Calculated properties

| Crystal | Case | Functional | Remark | Result |
|---|---|---|---|---|
| SiCl3CH2CHCH2(ads) on NiSi(111) with Ni/Si termination | - | detailed balance with unit sticking on optB88-vdW//rev-vdW-DF2 | the same calculation in rev-vdW-DF2 missed its lab check on binding energies | log10 k_des (s⁻¹) at 200 °C 0.1; log10 k_des (s⁻¹) at 300 °C 3.4; log10 k_des (s⁻¹) at 400 °C 5.7 |
| bare Rh(111) facet | reaction F* + BF2* → BF3 (ligand's removal by a reducing agent's fragment; following BF3 → BF2* + F*; the grafted B is bonded to two Rh of the surface), 0.99 nm² cell | r²SCAN+rVV10 | r2SCAN+rVV10's magnetism here may be an artefact | Bader charge of the reacting B atom at the transition state 1.89 e; Bader charge of the reacting F atom at the transition state -0.67 e |